First-principles data

a-InGaZnO4 at a low density of 4.75 g/cm³, O atom (bonded to 2 Ga and 1 Zn at 1.80 to 1.95 Å), sample 3, generated by quenching, no defect introduced; r²SCAN with semicore states (remark: such values missed their lab check; a learned potential made the glass); NQCC C_Q for ¹⁷O 5.76 MHz